gas-phase reaction ZrCl3(NMe2) → ZrCl3 + NMe2; a collision-limit estimate on ωB97M(2)//PBE0-D3(BJ) (remark: not checked against measurements); log10 of an upper bound on the high-pressure rate constant in s⁻¹ (200 °C): -23.1; log10 of an upper bound on the high-pressure rate constant in s⁻¹ (300 °C): -15.8; log10 of an upper bound on the high-pressure rate constant in s⁻¹ (400 °C): -10.6
the reaction Mo(NH)F2* → Mo(HF)NF* on Mo/N-terminated β-Mo2N(001); r²SCAN+rVV10//rev-vdW-DF2 (remark: the same calculation in rev-vdW-DF2 missed its lab check; no saddle, and the path may rise further; the top lies below the separated reactants or products); energy of the proposed path's top above the adsorbed reactant: 1.67 eV
Zr in place of one Co atom 0.7 Å below the Si-terminated CoSi2(111) surface; r²SCAN+rVV10 on rescaled rev-vdW-DF2 geometries (remark: the same calculation in rev-vdW-DF2 missed its lab check on pure metals; the thin clean slab is slightly more stable with its upper planes slid; reference state: a host atom moved far off its site); segregation energy (from the like site 3.8 Å deep, negative if this site is favored): -1.05 eV
an adlayer of NH on Si-terminated tetragonal MoSi2(112), 1.24 nm² cell; rev-vdW-DF2 (remark: the surface itself rearranges); work function (7.3 per nm²): 3.35 eV; mean Bader charge per adsorbate (7.3 per nm²): -1.48 e; work function (9.7 per nm²): 3.29 eV; mean Bader charge per adsorbate (9.7 per nm²): -1.47 e; work function (12.1 per nm²): 3.07 eV; mean Bader charge per adsorbate (12.1 per nm²): -1.49 e
reaction Ni(CH3CH(CH3)NC(CH2)NCH(CH3)CH3)(iPr-amd)* → Ni(iPr-amd)* + CH3CH(CH3)NC(CH2)NCH(CH3)CH3* on Si-terminated NiSi2(111), iPr-amd: N,N'-diisopropylacetamidinate; harmonic transition-state theory on rev-vdW-DF2 (remark: this method missed its lab check on barriers; close to its periodic image, so may depend on the cell's size); log10 of the forward rate constant in s⁻¹ (200 °C): 11.2; log10 of the forward rate constant in s⁻¹ (300 °C): 11.4; log10 of the forward rate constant in s⁻¹ (400 °C): 11.6; log10 of the backward rate constant in s⁻¹ (300 °C, per site at unit coverages): -1.6
bare Mo(110), C atom (bonded to 2 H and 2 C; 4.2 Å above the adsorbate-free surface's top heavy atom) of intact adsorbed HexSH, coverage 0.89 per nm²; r²SCAN+rVV10 (remark: at best metastable, as a reacted form is lower); bond length C-H: 1.10 Å; bond length C-C: 1.52 Å
Σ67 (337) CSL boundary with symmetric tilt about [11̄0] in FCC rhodium; DFT-PBEsol (remark: the same calculation in r2SCAN missed its lab check; a lower structure may exist); grain boundary energy: 1.287 J/m²
gaseous HfCp2F⁻, singlet, anion of: bis(cyclopentadienyl)fluorohafnium; PBE0-D3(BJ)//ωB97X-D3(BJ); electronic energy of the triplet relative to the singlet: 0.29 eV
baddeleyite-type HfO₂, chromium substituting for hafnium, charge -1, spin 3/2, about C1 symmetry, nucleus: O with 1 Cr at 2.09 Å and 3 Hf at 2.13 to 2.24 Å, 2.09 Å from the atom with the most spin; DFT-HSE06; isotropic ¹⁷O hyperfine coupling a: 2.31 MHz; axial ¹⁷O hyperfine coupling b (A∥ = a + 2b): 0.77 MHz; quadrupole coupling eQVzz/h of ¹⁷O: -1.75 MHz; field-gradient asymmetry η: 0.30; net spin on the atom (in its Voronoi cell): 0.007 electrons; net s spin on the atom (in its PAW sphere): -0.001 electrons
α-cristobalite SiO2(101) with 2.4 OSiMe3 and 2.4 OH per nm², C atom (in CHF2; bonded to H and 2 F, and to C of the surface) of reacted CF2 (turned into CHF2 (with H from the slab, on C)), coverage 0.61 per nm²; r²SCAN ΔSCF on r²SCAN+rVV10 geometries (remark: its lab check passed, but had no case like this; one of several forms of this termination; other products may be lower); core-level C 1s binding energy (from the vacuum level of the adsorbate-free surface, calibrated to one measured line): 294.91 eV
the aqueous cleavage of the Si-O bond of Si(OSiH3)(OH)2-OSiH3 (a cluster model of SiO2) by OH⁻, 3 further explicit waters, etchant at 1 mol/L, associative path; LC-ωPBE-D3(BJ)/SMD//B3LYP-D4 (remark: this method missed its lab check; the change with temperature is unreliable); log10 of the Eyring rate per bond in s⁻¹ (80 °C, 1 mol/L of etchant): 3.8
zinc-blende SiGe, copper substituting for silicon, an ordered alloy, charge 0, spin 1/2, about Cs symmetry, nucleus: Ge with 1 Cu at 2.39 Å and 3 Si at 2.39 to 2.40 Å, with the most spin; r²SCAN on HSE06 geometries (remark: not the lowest state that a search found; not HSE06's ground state; probably depends on the cell's size; a mean over unlike nuclei or directions; sensitive to the k-mesh); net spin on the atom (in its Voronoi cell): 0.183 electrons